DFT results

At the HSE06 level, a (100)-oriented surface of Ag8Cu [P-1, no. 2] (9.4 Å film) shows a calculated bandgap of 0.0 eV.
At the HSE06 level, Ge2TiSiO8 [Pmmm] shows a calculated bandgap of 3.1 eV.
According to DD-r2SCANH, K4Ba4Hg4BiSb3 [P-43m, no. 215] (remark: doubtful: the k-points may have missed a band edge, or a crossing of bands) has a calculated bandgap of 1.4 eV.
At the HSE06 level, a (100)-oriented surface of Pu2Ni2Sn [P4/mbm, no. 127] (10.5 Å film) (remark: not the ground state) shows a calculated bandgap of 0.0 eV.
According to HSE06, Cu2SbPS6 [Cm, no. 8] has a calculated bandgap of 1.5 eV.
According to HSE06, the (010) surface of NaLiZnSe2 [C2/m] (8.1 Å film) has a calculated bandgap of 2.7 eV.
According to r2SCAN, a free-standing 2D crystal of CrAlSe3 [Cmc2_1, no. 36] (2 layers) has a calculated bandgap of 1.0 eV.
At the r2SCAN level, the (10-10) surface of NiCuSb2 [P-3m1] (7.0 Å film) shows a calculated bandgap of 0.0 eV.
At the HSE06 level, a (001)-oriented surface of Ti2IrRh [Cmcm, no. 63] (4.3 Å film) shows a calculated bandgap of 0.0 eV.
At the HSEsol level, a (010)-oriented surface of Mg6InGa5 [C2/m, no. 12] (19.3 Å film) shows a calculated bandgap of 0.0 eV.
At the PBEsol level, a (110)-oriented surface of SrHfPd2 [P4/mmm, no. 123] (7.2 Å film) shows a calculated bandgap of 0.0 eV.
According to optB88-vdW, Ti5TaSb2 [P-4m2, no. 115] has a calculated bandgap of 0.0 eV.
At the HSE06 level, TiMnIrGe [F-43m, no. 216] shows a calculated bandgap of 1.2 eV.
According to HISS, LuNiGa2 [Cmcm, no. 63] has a calculated bandgap of 0.0 eV.
At the HSEsol level, MgSc5Cu6 [Immm, no. 71] shows a calculated bandgap of 0.0 eV.
According to RS-DDH, NaSe [P6_3/mmc, no. 194] has a calculated bandgap of 1.5 eV.